First-principles data

Task: estimate the r²SCAN result for a neutral hydrogen interstitial in Mg3Cd2ZnS6 (P3m1) (48-atom cell, from the pure elements).
Answer: energy of formation 2.40 eV

Q: What does HSE06 give for a neutral aluminum vacancy in Co3Ga2Al (P4/mmm) (24-atom cell, from the pure elements) (remark: doubtful: it includes the strain energy of another functional's geometry)?
A: The energy of formation is 3.27 eV.

Q: What does PBEsol give for a neutral Ni vacancy in Li2NiO6I (R3) (40-atom cell, from the pure elements)?
A: The energy of formation is 3.81 eV.

Task: estimate the PET-OMat-S (machine-learned potential) result for neutral antisite zirconium on the aluminum sublattice (site 1 of 4) in YZr3Al8 (P3m1) (36-atom cell, from the pure elements).
Answer: energy of formation 0.97 eV